* FeCo3B (space group Cmcm): GGA-PBE ρ_calc 8.18 g/cm^3, decomposition energy ΔEd (compound minus competing phases) 65 meV per atom, cohesion energy 5.37 eV atom⁻¹, DOS at EF 0.96 per eV per atom